Simulation summary

* delafossite CuGaO2 (space group R-3m), +1.2% uniaxial strain along [0001]: PBEsol (remark: doubtful) hole mass (harmonic mean over directions) 1.244 m_e
* magnesite (MgCO3) (space group R-3c), +1% biaxial strain in the (0001) plane, other dimensions held: PBEsol hole mass (harmonic mean over directions) 3.358 m_e, energy relative to the unstrained cell 1.534 meV/atom, mean in-plane stress, positive in tension 3.171 GPa